Rb7NbBi2Sb2 (P21) was studied in r2SCANh, where its magnetic moment equals 0.00 μB/atom.
Within DFT (PBEsol), Zr2MoN2 (P4/nmm) is found to have a magnetic moment of 0.00 μB/atom.
Within r2SCAN+rVV10, Ta5Se8 (R3m) is found to have a magnetic moment of 0.00 μB/atom.
titanite-type CaAlSiO4F was studied in DFT (r2SCAN), where its magnetic moment equals 0.00 μB/atom.
MgZnSbI (P-3m1) was studied in DFT (r2SCAN), where its magnetic moment equals 0.00 μB/atom.
BiCdO2Cl (Pnma) was studied in HSE06+D3, where its magnetic moment equals 0.00 μB/atom.
SnIF (P4/nmm) was studied in MS2, where its magnetic moment equals 0.00 μB/atom.
TaCr2 (Fd-3m) was studied in r2SCAN+rVV10, where its magnetic moment equals 0.00 μB/atom.
CdBe3Te4 (P-4m2) was studied in DFT (r2SCAN), where its magnetic moment equals 0.00 μB/atom.
Within DFT (r2SCAN), CsScSe2 (R-3m) is found to have a magnetic moment of 0.00 μB/atom.
Within r2SCAN+rVV10, higher manganese silicide Mn4Si7 is found to have a magnetic moment of 0.00 μB/atom.
TaSiAs (P4/nmm) was studied in DFT (r2SCAN), where its magnetic moment equals 0.00 μB/atom.
Within DFT (r2SCAN), orthorhombic YF3 (Pnma) is found to have a magnetic moment of 0.00 μB/atom.
Within DFT (r2SCAN), Al3B (R-3m) is found to have a magnetic moment of 0.00 μB/atom.
Within r2SCAN+rVV10, Li2MgSnTe4 (Pm) is found to have a magnetic moment of 0.00 μB/atom.
CuHgGaTe3 (Cm) was studied in DFT (r2SCAN), where its magnetic moment equals 0.00 μB/atom.
Within r2SCAN+rVV10, BeGa2SnN4 (I-42m) is found to have a magnetic moment of 0.00 μB/atom.
K3Cu2SiAs3 (P-62m) was studied in r2SCAN+rVV10, where its magnetic moment equals 0.00 μB/atom.
Na7Ge3Se7 (P-1) was studied in r2SCAN+rVV10, where its magnetic moment equals 0.00 μB/atom.
Within DFT (r2SCAN), CaYSi4 (I-4m2) is found to have a magnetic moment of 0.00 μB/atom.
Mo3O8F2 (P1) was studied in DFT (r2SCAN), where its magnetic moment equals 0.00 μB/atom.
LuTe (P63/mmc) was studied in r2SCAN+rVV10, where its magnetic moment equals 0.00 μB/atom.
Within DFT (r2SCAN), Li2BaW2O8 (P21/c) is found to have a magnetic moment of 0.00 μB/atom.
Within DFT (r2SCAN), RhGe2 (C2/m) is found to have a magnetic moment of 0.00 μB/atom.
T12-Si was studied in DFT (r2SCAN), where its magnetic moment equals 0.00 μB/atom.
TlHg2O3 (Pmmn) was studied in DFT (PBEsol), where its magnetic moment equals 0.00 μB/atom.
Within hybrid DFT (HSE06), Tl3BSe3 (P63/m) is found to have a magnetic moment of 0.00 μB/atom.
ZnIn2SnAs4 (I-4) was studied in rev-vdW-DF2, where its magnetic moment equals 0.00 μB/atom.
CaYAs2 (R-3m) was studied in DFT (r2SCAN), where its magnetic moment equals 0.00 μB/atom.
LaAuO2 (P2/c) was studied in DFT (r2SCAN), where its magnetic moment equals 0.00 μB/atom.
Within DFT (r2SCAN), Fe2ZnGa4Ge (Pnnm) is found to have a magnetic moment of 0.00 μB/atom.
Ce3Be3Al2O12 (Ia-3d) was studied in DFT (r2SCAN), where its magnetic moment equals 0.00 μB/atom.